Simulation summary

When SnS, doped with 10^20.7 cm⁻³ Na, grown at 250 °C with anion share 1 is calculated with our DFT code (r2SCAN), the log10 of the holes per cm³ is 20.70 and the acceptor level is 0.00141 eV.
We ran VASP (PBEsol with hybrid band edges) on BAs, doped with 10^19.1 cm⁻³ Be, grown at 1400 °C with anion share 0.5 and found that its log10 of the holes per cm³ is 19.10, its acceptor level is 0.0474 eV, its log10 of the compensating charge per cm³ is 14.09, its log10 of the solubility per cm³ is 20.10 and its supersaturation is -0.659 eV.
We ran VASP (PBEsol with hybrid band edges) on beryllium-doped InSe with a dopant concentration of 10^18.22 cm⁻³, grown at 650 °C with anion share 1 and a hydrogen partial pressure of 10^0 bar and found that its log10 of the holes per cm³ is 14.07.
When Li-doped CuI (10^18 cm⁻³) grown at 150 °C with an anion share of 0.7 is calculated with VASP (PBEsol with hybrid band edges), the log10 of the holes per cm³ is 18.32, the acceptor level is 0.150 eV, the log10 of the compensating charge per cm³ is 15.66 and the supersaturation is -0.255 eV.
When antimony-doped ZnTe (10^17 cm⁻³) codoped with sulfur (10^17.5 cm⁻³) and grown at T = 900 °C with anion share 0.1 is calculated with VASP (PBEsol with hybrid band edges), the log10 of the holes per cm³ is 16.78, the log10 of the compensating charge per cm³ is 14.69 and the supersaturation is -0.730 eV.
We ran HSE06 (33% exact exchange in cubic BN) defect energies in mass action on a crystal of BP with beryllium doping of 10^18.1 per cm³, thermally annealed at 700 °C following 1100 °C growth at anion share 0.58 under hydrogen at 10^−1 bar and found that its log10 of the holes per cm³ is 17.86, its log10 of the solubility per cm³ is 18.65 and its supersaturation is -0.280 eV.
We ran HSE (33% exact exchange) defect energies in mass action on GaAs, doped with 10^19.21 cm⁻³ Be, grown at 950 °C with anion share 0.41 and found that its log10 of the holes per cm³ is 19.21, its log10 of the compensating charge per cm³ is 14.35 and its supersaturation is -0.410 eV.
When SiGe grown at 700 °C with 5% Ge and B doping of 10^16.1 cm⁻³ is calculated with VASP (PBEsol), the log10 of the holes per cm³ is 16.42 and the supersaturation is -0.688 eV.
When a 4H-SiC crystal grown at 2000 °C (anion share 1) with Al incorporated at 10^19.2 cm⁻³ is calculated with our DFT code (r2SCAN), the log10 of the holes per cm³ is 18.44, the acceptor level is 0.160 eV, the log10 of the solubility per cm³ is 20.47 and the supersaturation is -1.13 eV.
We ran our DFT code (r2SCAN) on Nb-doped WS2 (10^20.51 cm⁻³) grown at 1100 °C with an anion share of 0.7 and found that its log10 of the holes per cm³ is 20.51, its acceptor level is 0.110 eV, its log10 of the solubility per cm³ is 20.81 and its supersaturation is -0.225 eV.
We ran our DFT code (r2SCAN) on Cd-doped GaSe (10^19 cm⁻³) grown at 900 °C with an anion share of 1 and found that its log10 of the holes per cm³ is 18.30, its acceptor level is 0.124 eV and its supersaturation is 0.390 eV.
When Be-doped CuGaS2 (10^19.5 cm⁻³) grown at 825 °C with an anion share of 1 and a Cu share of 1 is calculated with our DFT code (r2SCAN), the log10 of the holes per cm³ is 20.93, the log10 of the compensating charge per cm³ is 16.69 and the supersaturation is -0.392 eV.
We ran VASP (PBEsol with hybrid band edges) on GaSb, doped with 10^19.6 cm⁻³ Zn, grown at 400 °C with anion share 0.6 and found that its log10 of the holes per cm³ is 19.60, its log10 of the compensating charge per cm³ is 14.18, its log10 of the solubility per cm³ is 20.01 and its supersaturation is -0.159 eV.
We ran VASP (PBEsol with hybrid band edges) on CuI–CuBr alloy (20% CuBr) doped with O to 10^16.35 cm⁻³ and grown at 225 °C at anion share 0.74 and found that its log10 of the holes per cm³ is 18.43, its acceptor level is 0.477 eV, its log10 of the compensating charge per cm³ is 17.34 and its supersaturation is -0.569 eV.
We ran HSE06 defect energies in mass action on a crystal of MoTe2 with niobium doping of 10^20.7 per cm³, thermally annealed at 425 °C following 425 °C growth at anion share 0.3 under hydrogen at 10^0 bar and found that its log10 of the holes per cm³ is 20.70 and its supersaturation is -0.136 eV.
When Na-doped SnSe (10^18.55 cm⁻³) grown at 300 °C with an anion share of 1 is calculated with VASP (PBEsol with hybrid band edges), the log10 of the holes per cm³ is 18.56, the acceptor level is 0.00163 eV, the log10 of the solubility per cm³ is 19.42 and the supersaturation is -0.206 eV.
When Be-doped GaP (10^19.3 cm⁻³) grown at 1000 °C with an anion share of 0.5 is calculated with VASP (PBEsol with hybrid band edges), the log10 of the holes per cm³ is 19.23, the acceptor level is 0.0392 eV, the log10 of the solubility per cm³ is 19.92 and the supersaturation is -0.150 eV.
We ran VASP (PBEsol with hybrid band edges) on AlAs–GaAs alloy (30% GaAs) doped with Be to 10^17.7 cm⁻³ and grown at 590 °C at anion share 0.7 and found that its log10 of the holes per cm³ is 17.58, its acceptor level is 0.0543 eV and its supersaturation is -0.325 eV.
When silicon containing 10^17.1 boron atoms per cm³ as grown in a 10^−4 bar hydrogen ambient at 900 °C is calculated with VASP (PBEsol with hybrid band edges), the log10 of the holes per cm³ is 17.08, the acceptor level is 0.0274 eV and the supersaturation is -0.688 eV.
When Si with 10% Ge, doped with 10^20 cm⁻³ Ga, grown at 700 °C is calculated with our DFT code (r2SCAN), the log10 of the holes per cm³ is 20.00, the acceptor level is 0.0367 eV and the supersaturation is 0.0574 eV.
When Si with 23% Ge, doped with 10^19 cm⁻³ Zn, grown at 700 °C is calculated with our DFT code (r2SCAN), the log10 of the holes per cm³ is 18.51, the log10 of the compensating charge per cm³ is 13.94 and the supersaturation is 0.687 eV.
We ran our DFT code (r2SCAN) on cubic BN doped with beryllium to a concentration of 10^18.4 cm⁻³ and grown at 1700 °C, anion share 1 and a hydrogen pressure of 10^0 bar (remark: hydrogen from H2 or its compound with the anion, whichever gives it the lower chemical potential) and found that its log10 of the holes per cm³ is 17.72 and its supersaturation is -1.08 eV.
We ran HSE (33% exact exchange) defect energies in mass action on a crystal of ZnTe with arsenic doping of 10^20.47 per cm³, thermally annealed at 450 °C following 1000 °C growth at anion share 0.22 under hydrogen at 10^0 bar and found that its log10 of the holes per cm³ is 20.12.
We ran our DFT code (r2SCAN) on Si, doped with 10^20.3 cm⁻³ Ga, grown at 900 °C with 10^−2 bar of hydrogen, annealed at 675 °C and found that its log10 of the holes per cm³ is 20.30 and its supersaturation is 0.105 eV.
When gallium-doped germanium grown at 900 °C with a dopant concentration of 10^19.9 cm⁻³ is calculated with VASP (PBEsol), the log10 of the holes per cm³ is 19.90 and the acceptor level is 0.00790 eV.
We ran VASP (PBEsol with hybrid band edges) on As-doped ZnTe (10^17.4 cm⁻³) grown at 920 °C with an anion share of 0.38 and found that its log10 of the holes per cm³ is 17.37, its log10 of the compensating charge per cm³ is 14.27 and its supersaturation is -0.868 eV.
We ran VASP (PBEsol with hybrid band edges) on Ta-doped WSe2 (10^19.3 cm⁻³) grown at 600 °C with an anion share of 0.5 and found that its log10 of the holes per cm³ is 18.30, its acceptor level is 0.158 eV, its log10 of the solubility per cm³ is 20.40 and its supersaturation is -0.441 eV.
We ran VASP (PBEsol with hybrid band edges) on GaSb–AlSb alloy (10% AlSb) doped with Cd to 10^19 cm⁻³ and grown at 525 °C at anion share 0.2 and found that its log10 of the holes per cm³ is 19.00, its log10 of the compensating charge per cm³ is 14.97 and its supersaturation is -0.0646 eV.
We ran VASP (PBEsol) on GeSi grown at 450 °C with 50% Si and Ga doping of 10^18.7 cm⁻³ and found that its log10 of the holes per cm³ is 18.73, its log10 of the solubility per cm³ is 20.03 and its supersaturation is -0.264 eV.
When diamond (C), doped with 10^17.5 cm⁻³ B, grown at 800 °C with 10^−1 bar of hydrogen, annealed at 600 °C is calculated with our DFT code (r2SCAN) (remark: hydrogen from H2 or its compound with the anion, whichever gives it the lower chemical potential), the log10 of the holes per cm³ is 16.42, the log10 of the solubility per cm³ is 18.31 and the supersaturation is -0.320 eV.
We ran VASP (PBEsol) on Na-doped CuGaSe2 (10^18 cm⁻³) grown at 575 °C with an anion share of 0.9 and a Cu share of 1 and found that its log10 of the holes per cm³ is 20.61, its acceptor level is 0.0408 eV, its log10 of the compensating charge per cm³ is 16.34 and its supersaturation is -0.103 eV.
When Zn-doped GaAs (10^17.6 cm⁻³) grown at 500 °C with an anion share of 0.5 is calculated with HSE (33% exact exchange) defect energies in mass action, the log10 of the holes per cm³ is 17.54 and the supersaturation is -0.499 eV.